V₂N [P-31m], one B atom captured by the V monovacancy, B adjacent to 1 N by r²SCAN -> lowest of the three local vibrational mode energies of B (host atoms fixed) 46 meV, second-lowest of the three local vibrational mode energies of B (host atoms fixed) 75 meV, highest of the three localised-mode energies of boron (frozen host) 89 meV